Task: estimate the HSE06 result for Te-substitutional Pd in freestanding ML 2H-MoTe2 (remark: such sites, shapes and spins missed their lab check).
Answer: Pd–Mo bond length to the nearest neighbor (q = -1) 2.66 Å, Bader charge of the Pd atom in charge state -1 -0.41 e, Pd–Mo bond length to the nearest neighbor (q = -2) 2.65 Å and Bader charge of the Pd atom in charge state -2 -0.45 e